First-principles data

| formula | case | theory | remark | result |
|---|---|---|---|---|
| the aqueous cleavage of the Si-Cl bond of Si(SiH3)3-Cl (a cluster model of silicon after a halogen's etch) by HF2⁻ | 2 further explicit waters, etchant at 1 mol/L, associative path | r2SCAN-D4/SMD//B3LYP-D4 | this method missed its lab check | relative Gibbs energy of the pre-reactive complex (25 °C, separated reactants as zero) 20.6 kJ mol⁻¹; Gibbs free energy change for forming the intermediate adduct from the separated reactants at 25 °C -2.5 kJ mol⁻¹; product-complex free energy at 25 °C, referenced to the free reactants -16.8 kJ mol⁻¹ |
| the aqueous cleavage of the Si-O bond of SiF-O at a bridgehead of the cage Si(OSiH2O)3SiH (a cluster model of SiO2) by HF2⁻ | 3 further explicit waters, etchant at 1 mol/L, associative path | ωB97M-V/SMD//B3LYP-D4 | this method missed its lab check | relative Gibbs energy of the pre-reactive complex (25 °C, separated reactants as zero) 25.8 kJ mol⁻¹; relative Gibbs energy of TS1 (Si-F formation, 25 °C, separated reactants taken as zero) 42.2 kJ mol⁻¹; Gibbs free energy change for forming the intermediate adduct from the separated reactants at 25 °C 13.8 kJ mol⁻¹; Gibbs free energy of TS2 (Si–O bond cleavage with H transfer) relative to the separated reactants at 25 °C 35.2 kJ mol⁻¹; product-complex free energy at 25 °C, referenced to the free reactants -21.1 kJ mol⁻¹ |
| aqueous cleavage of the B-O bond of [BF3-OSiH3]⁻ (a cluster model of borosilicate glass) by acid hydrolysis with H3O⁺ | microsolvated by 3 additional H2O, c(etchant) = 1 mol/L, direct path without an adduct | LC-ωPBE-D3(BJ)/SMD//B3LYP-D4 | this method missed its lab check | relative Gibbs energy of the pre-reactive complex (25 °C, separated reactants as zero) 22.7 kJ mol⁻¹; TS ΔG relative to infinitely separated reactants, B-O bond formation, B-O bond cleavage and H transfer, 25 °C 117.5 kJ mol⁻¹; product-complex free energy at 25 °C, referenced to the free reactants 30.2 kJ mol⁻¹ |
| aqueous oxidation of the Si-H bond of Si-H at a corner of a ten-atom cage cut from silicon and capped with H, as on a (111) face (a cluster model of silicon) by peracetic acid with HF | extra explicit H2O: 3, etchant: 1 M and preassociated, oxidation: single-step | LC-ωPBE-D3(BJ)/SMD//B3LYP-D4 | this method missed its lab check | relative Gibbs energy of the pre-reactive complex (25 °C, separated reactants as zero) 18.4 kJ mol⁻¹; Gibbs free energy of activation relative to the separated reactants at 25 °C (Si–O and H–O forming, Si–H and O–O breaking, 2 H transferred) 153.6 kJ mol⁻¹; product-complex free energy at 25 °C, referenced to the free reactants -385.6 kJ mol⁻¹ |
| aqueous OH⁻ cleavage of the Si-As bond of the SiF3-AsH2 cluster, a model of arsenic-doped silicon | microsolvated by 3 extra waters, 1 mol/L etchant, associative route | r2SCAN-D4/SMD//B3LYP-D4 | this method missed its lab check | relative Gibbs energy of the pre-reactive complex (25 °C, separated reactants as zero) 33.5 kJ mol⁻¹; ΔG for forming the first intermediate, an adduct, from the separate reactants at 25 °C -63.3 kJ mol⁻¹; ΔG of TS2 vs. separated reactants (Si–As cleavage, 25 °C) -24.1 kJ mol⁻¹; Gibbs free energy of the second intermediate (bond cleaved, new group on the central atom) relative to the separated reactants at 25 °C -41.0 kJ mol⁻¹; Gibbs free energy of intermediate 3 (bond cleaved, new group on the central atom) relative to the separated reactants at 25 °C -34.3 kJ mol⁻¹; product-complex free energy at 25 °C, referenced to the free reactants -140.6 kJ mol⁻¹ |
| aqueous HF plus H3O⁺ etching step breaking the Si-O bond of Si(CH2Cl)(CH3)2-OSiH3 (silylated oxide or low-k film cluster model) | adduct-free direct pathway, 1 M etchant as a preformed complex, 3 added explicit waters | ωB97M-V/C-PCM//B3LYP-D4 | this method missed its lab check | relative Gibbs energy of the pre-reactive complex (25 °C, separated reactants as zero) 33.3 kJ mol⁻¹; Gibbs free energy of the transition state (Si–F formation, Si–O cleavage, 3 H transfers) relative to the separated reactants at 25 °C 91.0 kJ mol⁻¹; product-complex free energy at 25 °C, referenced to the free reactants 16.8 kJ mol⁻¹ |
| the aqueous cleavage of the Ge-Ge bond of Ge(OH)3-GeH3 (a cluster model of germanium) by NH2O⁻ | 3 further explicit waters, etchant at 1 mol/L, associative path | PBE0-D3(BJ)/SMD//B3LYP-D4 | this method missed its lab check | relative Gibbs energy of the pre-reactive complex (25 °C, separated reactants as zero) -9.9 kJ mol⁻¹; relative Gibbs energy of TS1 (Ge-O formation, 25 °C, separated reactants taken as zero) 18.4 kJ mol⁻¹; ΔG for forming the first intermediate, an adduct, from the separate reactants at 25 °C 4.3 kJ mol⁻¹; ΔG(separated reactants → TS2) for Ge–Ge bond cleavage at 25 °C 75.4 kJ mol⁻¹; Gibbs free energy of the second intermediate (bond cleaved, new group on the central atom) relative to the separated reactants at 25 °C 60.4 kJ mol⁻¹; ΔG(separated reactants → H-transfer TS3) at 25 °C 75.1 kJ mol⁻¹ |
| H3O⁺-assisted Si–O bond cleavage by H3PO4 in the low-k organosilicate cluster model Si(OSiH3)2(CH3)-OSiH3 in aqueous solution | adduct-free direct pathway, 1 M etchant as a preformed complex, 3 added explicit waters | ωB97M-V/SMD//B3LYP-D4 | this method missed its lab check | relative Gibbs energy of the pre-reactive complex (25 °C, separated reactants as zero) 31.9 kJ mol⁻¹; transition-state free energy relative to infinitely separated reactants at 25 °C (new Si–O bond forms as old Si–O bond breaks, with 2 H transfers) 79.0 kJ mol⁻¹; product-complex free energy at 25 °C, referenced to the free reactants 36.8 kJ mol⁻¹ |
| the aqueous cleavage of the Si-H bond of Si(OH)-H on an edge of a ten-atom cage cut from silicon and capped with H, as on a (100) face (a cluster model of silicon) by NH2O⁻ | 3 further explicit waters, etchant at 1 mol/L, associative path | PBE0-D3(BJ)/SMD//B3LYP-D4 | this method missed its lab check | relative Gibbs energy of the pre-reactive complex (25 °C, separated reactants as zero) -22.8 kJ mol⁻¹; relative Gibbs energy of TS1 (Si-O bond forming and H transfer, 25 °C, separated reactants taken as zero) 19.6 kJ mol⁻¹; Gibbs free energy change for forming the intermediate adduct from the separated reactants at 25 °C -9.7 kJ mol⁻¹; ΔG(TS2) vs. separated reactants (Si-H breaks, 2 H transfers, 25 °C) 32.7 kJ mol⁻¹; product-complex free energy at 25 °C, referenced to the free reactants -83.8 kJ mol⁻¹ |
| the aqueous oxidation of the Si-Si bond of SiHF2-SiH3 (a cluster model of silicon) by H2O2 with F⁻ | 3 further explicit waters, etchant at 1 mol/L, its parts already together, multistep oxidation | ωB97M-V/C-PCM//B3LYP-D4 | this method missed its lab check | relative Gibbs energy of the pre-reactive complex (25 °C, separated reactants as zero) 13.2 kJ mol⁻¹; ΔG for forming the first intermediate, an adduct, from the separate reactants at 25 °C 7.7 kJ mol⁻¹; ΔG‡ of TS2 (3 H transfers) measured from the separated reactants at 25 °C 35.4 kJ mol⁻¹; ΔG(separated reactants → adduct Int2) at 25 °C 1.0 kJ mol⁻¹; Gibbs energy of the third transition state relative to the separated reactants (Si-O forms, Si-Si breaks, O-O breaks and 3 H transfers, 25 °C) 35.3 kJ/mol; product-complex free energy at 25 °C, referenced to the free reactants -571.2 kJ mol⁻¹ |
| breaking of the Si-Ge bond in a cluster model of SiGe, Si(OH)2F-GeH3, on reaction with F⁻ in the aqueous phase | microsolvated by 3 extra waters, 1 mol/L etchant, associative route | ωB97M-V/C-PCM//B3LYP-D4 | this method missed its lab check | relative Gibbs energy of the pre-reactive complex (25 °C, separated reactants as zero) 5.8 kJ mol⁻¹; relative Gibbs energy of TS1 (Si-F formation, 25 °C, separated reactants taken as zero) 16.0 kJ mol⁻¹; ΔG for forming the first intermediate, an adduct, from the separate reactants at 25 °C -6.5 kJ mol⁻¹; ΔG of TS2 vs. separated reactants (Si–Ge cleavage, 25 °C) 17.7 kJ mol⁻¹; Gibbs free energy of the second intermediate (bond cleaved, new group on the central atom) relative to the separated reactants at 25 °C -9.6 kJ mol⁻¹; ΔG(separated reactants → H-transfer TS3) at 25 °C -4.5 kJ mol⁻¹ |
| Ga–N bond cleavage in GaF2(H2O)-NHGa(OH)2(H2O) (a cluster model of GaN) by HF2⁻ in aqueous solution | 1 M etchant, 3 more waters treated explicitly, bond from the metal to the incoming group forms first | LC-ωPBE-D3(BJ)/SMD//B3LYP-D4 | this method missed its lab check; includes the metal's uptake of water; the metal may hold too few waters; forms with a further bridge, which can be much lower, were left out | relative Gibbs energy of the pre-reactive complex (25 °C, separated reactants as zero) -4.6 kJ mol⁻¹; relative Gibbs energy of TS1 (Ga-F formation, 25 °C, separated reactants taken as zero) 21.3 kJ mol⁻¹; Gibbs free energy of the first intermediate (bond intact, new non-water ligand on the metal) relative to the separated reactants at 25 °C -7.3 kJ mol⁻¹; Gibbs free energy of TS2 (Ga–F bond formation) relative to the separated reactants at 25 °C 11.3 kJ mol⁻¹; Gibbs energy of the 2nd intermediate with respect to the infinitely separated reactants at 25 °C (bond retained, new group other than water coordinated to the metal) -24.8 kJ mol⁻¹; product-complex free energy at 25 °C, referenced to the free reactants -29.2 kJ mol⁻¹ |
| Ge–O bond cleavage in Ge(OH)3-OGe(OH)3 (a cluster model of GeO2) by HF2⁻ in aqueous solution | microsolvated by 4 extra waters, 1 mol/L etchant, associative route | ωB97M-V/C-PCM//B3LYP-D4 | this method missed its lab check | relative Gibbs energy of the pre-reactive complex (25 °C, separated reactants as zero) 7.1 kJ mol⁻¹; relative Gibbs energy of TS1 (Ge-F formation, 25 °C, separated reactants taken as zero) 19.3 kJ mol⁻¹; ΔG for forming the first intermediate, an adduct, from the separate reactants at 25 °C -6.0 kJ mol⁻¹; ΔG(separated reactants → adduct Int2) at 25 °C -5.7 kJ mol⁻¹; TS3 free energy vs. free reactants (Ge-O bond rupture, 25 °C) 11.3 kJ mol⁻¹; product-complex free energy at 25 °C, referenced to the free reactants -31.7 kJ mol⁻¹ |
| hydrolysis of the Si–O bond in the SiGe cluster model SiH(GeH3)2-OH by H2O in aqueous solution | associative mechanism, in pure water, 3 extra water molecules treated explicitly | PBE0-D3(BJ)/SMD//B3LYP-D4 | this method missed its lab check | relative Gibbs energy of the pre-reactive complex (25 °C, separated reactants as zero) 8.1 kJ mol⁻¹; Gibbs free energy change for forming the intermediate adduct from the separated reactants at 25 °C 82.4 kJ mol⁻¹; product-complex free energy at 25 °C, referenced to the free reactants 7.6 kJ mol⁻¹ |
| aqueous-phase oxidation of Si(SiH3)(OH)2-SiH3 (a model cluster for silicon) by HO2⁻ at the Si-Si bond | reactants plus 2 explicit H2O, etchant conc. 1 M, multistep oxidative route | DLPNO-CCSD(T)/CBS//B3LYP-D4 plus ωB97M-V/SMD solvation | this method missed its lab check | relative Gibbs energy of the pre-reactive complex (25 °C, separated reactants as zero) -3.7 kJ mol⁻¹; relative Gibbs energy of TS1 (Si-O formation, 25 °C, separated reactants taken as zero) 18.1 kJ mol⁻¹; Gibbs free energy change for forming the intermediate adduct from the separated reactants at 25 °C 1.6 kJ mol⁻¹; ΔG‡ of TS2 for Si–O formation with Si–Si cleavage, O–O cleavage and H transfer at 25 °C, measured from the separated reactants 8.0 kJ mol⁻¹; product-complex free energy at 25 °C, referenced to the free reactants -562.6 kJ mol⁻¹ |
| breaking of the Ti-O bond in a cluster model of TiO2, TiF3-OTi(OH)3, on reaction with HF in the aqueous phase | 1 M etchant, 3 more waters treated explicitly, bond from the metal to the incoming group forms first | ωB97M-V/C-PCM//B3LYP-D4 | this method missed its lab check; includes the metal's uptake of water; the metal may hold too few waters; forms with a further bridge, which can be much lower, were left out | relative Gibbs energy of the pre-reactive complex (25 °C, separated reactants as zero) -51.8 kJ mol⁻¹; relative Gibbs energy of TS1 (Ti-F bond forming and H transfer, 25 °C, separated reactants taken as zero) -18.1 kJ mol⁻¹; Gibbs free energy of the first intermediate (bond intact, new non-water ligand on the metal) relative to the separated reactants at 25 °C -84.9 kJ mol⁻¹; TS2 free energy referenced to the free reactants (H-transfer step, T = 25 °C) -36.7 kJ mol⁻¹; Gibbs energy of the 2nd intermediate with respect to the infinitely separated reactants at 25 °C (bond retained, new group other than water coordinated to the metal) -61.0 kJ mol⁻¹; TS3 free energy vs. free reactants (Ti-O bond rupture, 25 °C) -33.6 kJ mol⁻¹ |
| In–O bond cleavage in InCl2(H2O)-OIn(OH)2(H2O) (a cluster model of In2O3) by HF2⁻ in aqueous solution | 1 M etchant, 3 more waters treated explicitly, bond from the metal to the incoming group forms first | LC-ωPBE-D3(BJ)/SMD//B3LYP-D4 | this method missed its lab check; includes the metal's uptake of water; the metal may hold too few waters; forms with a further bridge, which can be much lower, were left out | relative Gibbs energy of the pre-reactive complex (25 °C, separated reactants as zero) -43.2 kJ mol⁻¹; relative Gibbs energy of TS1 (In-F formation, 25 °C, separated reactants taken as zero) -29.1 kJ mol⁻¹; Gibbs free energy of the first intermediate (bond intact, new non-water ligand on the metal) relative to the separated reactants at 25 °C -60.6 kJ mol⁻¹; Gibbs free energy of TS2 (In–F bond formation) relative to the separated reactants at 25 °C -32.0 kJ mol⁻¹; Gibbs energy of the 2nd intermediate with respect to the infinitely separated reactants at 25 °C (bond retained, new group other than water coordinated to the metal) -70.0 kJ mol⁻¹; Gibbs free energy of TS3 (2 H transfers) relative to the separated reactants at 25 °C -29.9 kJ mol⁻¹ |
| aqueous cleavage of the Sn-O bond of Sn(CH3)(OH)2-OSn(OH)2CH3 (a cluster model of a tin-oxo resist) by Cl⁻ | 1 M etchant, 3 more waters treated explicitly, bond from the metal to the incoming group forms first | r2SCAN-D4/SMD//B3LYP-D4 | this method missed its lab check; includes the metal's uptake of water; the metal may hold too few waters; forms with a further bridge, which can be much lower, were left out | relative Gibbs energy of the pre-reactive complex (25 °C, separated reactants as zero) -15.0 kJ mol⁻¹; relative Gibbs energy of TS1 (Sn-Cl formation, 25 °C, separated reactants taken as zero) -7.6 kJ mol⁻¹; ΔG of TS2 vs. separated reactants (Sn–O cleavage, 25 °C) -8.2 kJ mol⁻¹; product-complex free energy at 25 °C, referenced to the free reactants -21.5 kJ mol⁻¹ |
| the aqueous cleavage of the Ge-O bond of Ge(OH)3-OSiH3 (a cluster model of SiGe's oxide) by OH⁻ | 1 further explicit water, etchant at 1 mol/L, associative path | r2SCAN-D4/SMD//B3LYP-D4 | this method missed its lab check; with so few waters the separated reactants lie too high, so the etchant seems too reactive | relative Gibbs energy of the pre-reactive complex (25 °C, separated reactants as zero) -34.8 kJ mol⁻¹; G_rel of the 1st TS (Ge–O formation with 2-fold H transfer, 25 °C, separated reactants as reference) -8.9 kJ mol⁻¹; Gibbs free energy change for forming the intermediate adduct from the separated reactants at 25 °C -57.6 kJ mol⁻¹; ΔG of TS2 vs. separated reactants (Ge–O cleavage, 25 °C) -29.9 kJ mol⁻¹; product-complex free energy at 25 °C, referenced to the free reactants -44.9 kJ mol⁻¹ |
| breaking of the Ge-O bond in a cluster model of GeO2, Ge(OGeH3)2(OH)-OGeH3, by aqueous H2O2 along a pathway that preserves the latter's O-O bond | microsolvated by 3 extra waters, 1 mol/L etchant, associative route | PBE0-D3(BJ)/SMD//B3LYP-D4 | this method missed its lab check | relative Gibbs energy of the pre-reactive complex (25 °C, separated reactants as zero) 13.9 kJ mol⁻¹; ΔG for forming the first intermediate, an adduct, from the separate reactants at 25 °C 63.6 kJ mol⁻¹; ΔG(separated reactants → adduct Int2) at 25 °C 44.9 kJ mol⁻¹; TS3 free energy vs. free reactants (Ge-O bond rupture, 25 °C) 51.4 kJ mol⁻¹; product-complex free energy at 25 °C, referenced to the free reactants 33.9 kJ mol⁻¹ |
| cleavage of the Ge-H bond of GeH2(SiH3)-H (a cluster model of SiGe) by OH⁻ with N(CH3)4⁺ in aqueous solution | adduct-free direct pathway, 1 M etchant as a preformed complex, 3 added explicit waters | r2SCAN-D4/SMD//B3LYP-D4 | this method missed its lab check | relative Gibbs energy of the pre-reactive complex (25 °C, separated reactants as zero) 25.6 kJ mol⁻¹; intermediate free energy referenced to the free reactants (bond broken, entering group bonded to the centre, 25 °C) 103.9 kJ mol⁻¹; product-complex free energy at 25 °C, referenced to the free reactants 11.2 kJ mol⁻¹ |
| attack of aqueous HF2⁻ that breaks the Si–Si bond of the Si cluster model Si(OH)3-Si(OH)3 | microsolvated by 3 extra waters, 1 mol/L etchant, associative route | PBE0-D3(BJ)/SMD//B3LYP-D4 | this method missed its lab check | relative Gibbs energy of the pre-reactive complex (25 °C, separated reactants as zero) -0.1 kJ mol⁻¹; relative Gibbs energy of TS1 (Si-F formation, 25 °C, separated reactants taken as zero) 30.9 kJ mol⁻¹; ΔG for forming the first intermediate, an adduct, from the separate reactants at 25 °C 17.5 kJ mol⁻¹; ΔG(separated reactants → TS2) for Si–Si bond cleavage at 25 °C 73.6 kJ mol⁻¹; Gibbs free energy of the second intermediate (bond cleaved, new group on the central atom) relative to the separated reactants at 25 °C 36.7 kJ mol⁻¹; ΔG(separated reactants → H-transfer TS3) at 25 °C 38.9 kJ mol⁻¹ |
| breaking of the In-N bond in a cluster model of InN, In(OH)F(H2O)-NHIn(OH)2(H2O), on reaction with HCl in the aqueous phase | 3 additional explicit water molecules, 1 M preassociated etchant, incoming ligand binds to the metal first | LC-ωPBE-D3(BJ)/SMD//B3LYP-D4 | this method missed its lab check; includes the metal's uptake of water; the metal may hold too few waters; forms with a further bridge, which can be much lower, were left out | relative Gibbs energy of the pre-reactive complex (25 °C, separated reactants as zero) -83.1 kJ mol⁻¹; ΔG of the intermediate vs. separated reactants (bond intact, new ligand other than H2O on the metal, 25 °C) -101.6 kJ mol⁻¹; Gibbs free energy of TS2 (In–N bond cleavage with H transfer) relative to the separated reactants at 25 °C -35.0 kJ mol⁻¹; product-complex free energy at 25 °C, referenced to the free reactants -112.9 kJ mol⁻¹ |
| cleavage of the Ge-H bond of GeH2(SiH3)-H (a cluster model of SiGe) by HF with H3O⁺ in aqueous solution | adduct-free direct pathway, 1 M etchant as a preformed complex, 3 added explicit waters | ωB97M-V/C-PCM//B3LYP-D4 | this method missed its lab check | relative Gibbs energy of the pre-reactive complex (25 °C, separated reactants as zero) 46.7 kJ mol⁻¹; Gibbs energy of activation Δ‡G from separated reactants (germanium–fluorine bond formation, germanium–hydrogen bond cleavage and 3 hydrogen transfers, T = 25 °C) 142.9 kJ mol⁻¹; product-complex free energy at 25 °C, referenced to the free reactants 18.7 kJ mol⁻¹ |
| acidic hydrolytic cleavage of the Ge-Ge linkage in the Ge cluster model GeH(OH)2-GeH3 with aqueous H3O⁺ | microsolvated by 3 additional H2O, c(etchant) = 1 mol/L, direct path without an adduct | PBE0-D3(BJ)/SMD//B3LYP-D4 | this method missed its lab check; probably too high, as the hydronium must stay beside the bond | relative Gibbs energy of the pre-reactive complex (25 °C, separated reactants as zero) 20.2 kJ mol⁻¹; ΔG(TS1) vs. separated reactants (Ge-O forms, Ge-Ge breaks, H transfer, 25 °C) 187.5 kJ mol⁻¹; intermediate free energy referenced to the free reactants (bond broken, entering group bonded to the centre, 25 °C) 168.9 kJ mol⁻¹; product-complex free energy at 25 °C, referenced to the free reactants 29.6 kJ mol⁻¹ |
| Si–H bond of the SiGe model cluster SiH2(GeH3)–H oxidized by aqueous CH3C(O)OOH in the presence of HF | stepwise oxidation mechanism, with 3 additional explicit waters, etchant as a preformed complex at 1 M | ωB97M-V/C-PCM//B3LYP-D4 | this method missed its lab check | relative Gibbs energy of the pre-reactive complex (25 °C, separated reactants as zero) 33.4 kJ mol⁻¹; Gibbs free energy change for forming the intermediate adduct from the separated reactants at 25 °C 103.9 kJ mol⁻¹; G_rel of TS2 (H–O formation, Si–H and O–O scission, 25 °C, zero at isolated reactants) 146.8 kJ mol⁻¹; product-complex free energy at 25 °C, referenced to the free reactants -389.9 kJ mol⁻¹ |
| Si–N bond-breaking reaction between HF and Si(OH)3-NHSiH3 (silicon nitride in the cluster approximation) under aqueous conditions | microsolvated by 2 extra waters, 1 mol/L etchant, associative route | DLPNO-CCSD(T)/CBS//B3LYP-D4 plus ωB97M-V/SMD solvation | this method missed its lab check | relative Gibbs energy of the pre-reactive complex (25 °C, separated reactants as zero) 26.9 kJ mol⁻¹; relative Gibbs energy of TS1 (Si-F formation, 25 °C, separated reactants taken as zero) 65.6 kJ mol⁻¹; Gibbs free energy change for forming the intermediate adduct from the separated reactants at 25 °C -10.8 kJ mol⁻¹; ΔG of TS2 vs. separated reactants (Si–N cleavage, 25 °C) 2.9 kJ mol⁻¹; product-complex free energy at 25 °C, referenced to the free reactants -35.5 kJ mol⁻¹ |
| wet-etch step in which aqueous HF2⁻ cleaves the Si-Si bond of the Si(OSiH3)(SiH3)2-SiH3 cluster representing the silicon underlying the native oxide | microsolvated by 3 extra waters, 1 mol/L etchant, associative route | r2SCAN-D4/SMD//B3LYP-D4 | this method missed its lab check | relative Gibbs energy of the pre-reactive complex (25 °C, separated reactants as zero) 30.3 kJ mol⁻¹; G_rel of the 1st TS (Si–F formation with 2-fold H transfer, 25 °C, separated reactants as reference) 47.6 kJ mol⁻¹; ΔG for forming the first intermediate, an adduct, from the separate reactants at 25 °C 47.9 kJ mol⁻¹; Gibbs free energy of the second intermediate (bond cleaved, new group on the central atom) relative to the separated reactants at 25 °C 79.5 kJ mol⁻¹; product-complex free energy at 25 °C, referenced to the free reactants -74.3 kJ mol⁻¹ |
| wet-etch reaction in which liquid water breaks the Si-Si bond of silicon modeled as a SiH(SiH3)2-SiH3 cluster | cluster-continuum, 1 added explicit waters, pure H2O, direct pathway without adduct intermediate | LC-ωPBE-D3(BJ)/SMD//B3LYP-D4 | this method missed its lab check | relative Gibbs energy of the pre-reactive complex (25 °C, separated reactants as zero) 18.4 kJ mol⁻¹; product-complex free energy at 25 °C, referenced to the free reactants -19.7 kJ mol⁻¹ |
| the aqueous cleavage of the Si-N bond of Si(OSiH3)(NH2)2-NHSiH3 (a cluster model of silicon oxynitride) by HO2⁻ (keeping its O-O bond) | 3 further explicit waters, etchant at 1 mol/L, associative path | ωB97M-V/C-PCM//B3LYP-D4 | this method missed its lab check | relative Gibbs energy of the pre-reactive complex (25 °C, separated reactants as zero) 18.3 kJ mol⁻¹; relative Gibbs energy of TS1 (Si-O formation, 25 °C, separated reactants taken as zero) 37.7 kJ mol⁻¹; ΔG for forming the first intermediate, an adduct, from the separate reactants at 25 °C 7.7 kJ mol⁻¹; ΔG(separated reactants → adduct Int2) at 25 °C 49.6 kJ mol⁻¹; TS3 free energy vs. free reactants (Si-N bond rupture, 25 °C) 49.7 kJ mol⁻¹; product-complex free energy at 25 °C, referenced to the free reactants -3.5 kJ mol⁻¹ |
| HF-assisted aqueous H2O2 oxidation of Si-H in the Si(SiH3)F2-H model cluster of silicon | stepwise oxidation mechanism, with 3 additional explicit waters, etchant as a preformed complex at 1 M | LC-ωPBE-D3(BJ)/SMD//B3LYP-D4 | this method missed its lab check | relative Gibbs energy of the pre-reactive complex (25 °C, separated reactants as zero) 21.7 kJ mol⁻¹; Gibbs free energy change for forming the intermediate adduct from the separated reactants at 25 °C 36.0 kJ mol⁻¹; Gibbs energy at 25 °C of the second activated complex (formation of H–O, scission of Si–H and O–O, transfer of hydrogen) taking the separated reactants as zero 95.9 kJ mol⁻¹; product-complex free energy at 25 °C, referenced to the free reactants -453.8 kJ mol⁻¹ |
| HF2⁻-mediated Si–N bond breaking with NH4⁺ participation in the SiCN model compound Si(CH3)(NH2)2-NHSiH3 in water | associative mechanism, 3 additional explicit waters, preformed etchant complex at 1 mol/L | PBE0-D3(BJ)/SMD//B3LYP-D4 | this method missed its lab check | relative Gibbs energy of the pre-reactive complex (25 °C, separated reactants as zero) -1.1 kJ mol⁻¹; relative Gibbs energy of TS1 (Si-F formation, 25 °C, separated reactants taken as zero) 27.3 kJ mol⁻¹; ΔG for forming the first intermediate, an adduct, from the separate reactants at 25 °C -29.3 kJ mol⁻¹; TS2 free energy referenced to the free reactants (H-transfer step, T = 25 °C) -19.6 kJ mol⁻¹; ΔG(separated reactants → adduct Int2) at 25 °C -23.6 kJ mol⁻¹; TS3 free energy referenced to the free reactants (Si-F bond making, 25 °C) 6.7 kJ mol⁻¹ |